DFT (r2SCAN) predicts that VSb6O12 (R-3) has a crystallographic density Dx of 5.63 g/cm^3, an E_hull (compound itself excluded from the hull) of 155 meV atom⁻¹, an atomisation energy per atom of 4.32 eV atom⁻¹ and a density of states at the Fermi level of 0.32 per eV per atom.

DFT (r2SCAN) gives the (130) surface plane of ThCuKS3 (Cmcm) a specific surface energy of 0.5 J m⁻².

r2SCAN+rVV10 gives RhNiGe (Pnma) a bandwidth of hyperbolic dispersion of 0.00 eV, a CIELAB chroma of 4, a lightness index L* of 75, an a* (CIE 1976 L*a*b*) of 4, a CIELAB yellow-blue coordinate b* of 1 and a lowest plasma energy ħω_p over all polarisations of 2.37 eV.

DFT (r2SCAN) gives BeCd3S4 (I-42m) a maximum directional lattice thermal conductivity at room temperature from the Boltzmann transport equation with r2SCAN of 6.72 W/mK.

DFT (r2SCAN) predicts that Ca2Pd2Cd (C2/c) has a ρph(300 K) along the best-conducting direction (r2SCAN, SOC-corrected where applicable) of 12.22 uOhm cm.

DFT (r2SCAN) predicts that the (110) surface plane of TaHfN (P4/nmm) has a specific surface energy of 2.0 J m⁻².

r2SCAN+rVV10 predicts that the (110) surface of chalcopyrite AgInSe2 (I-42d) has a specific surface energy of 0.5 J m⁻².

Meep, on r2SCAN predicts that Pt3Sr7 (P63mc) has a WGP ER (λ = 365 nm) of 14.6 dB and a transmittance of the wire-grid polariser at a wavelength of 365 nm of 63 %.

DFT (r2SCAN) gives MgB2C2 (Pnnm) an electron-phonon coupling strength calculated with r2SCAN at a hole concentration of 0.05 per atom of 0.855, an ω_log (r2SCAN, 0.05 holes/atom) of 69.3 meV, a superconducting Tc from an anisotropic r2SCAN calculation at a hole concentration of 0.05 per atom of 48.2 K and a r2SCAN Tc for p-type doping of 0.05 holes per atom of 42.6 K.

DFT (r2SCAN) predicts that BaAg(SO4)2 (C2/m) has a min ω_opt(Γ) of 54 cm-1.

phonons alone in r2SCAN, at 300 K gives TiSc2N3 (I4/mmm) an electron mean free path λ at room temperature (r2SCAN, with any SOC correction) of 8.4 nm and a phonon contribution to the electrical resistivity at room temperature at the r2SCAN level, with any spin-orbit coupling (SOC) correction included of 18.55 uOhm cm.

hybrid DFT (HSE06) predicts that VTeI (I-4m2) has a calculated VBM–CBM gap of 1.0 eV.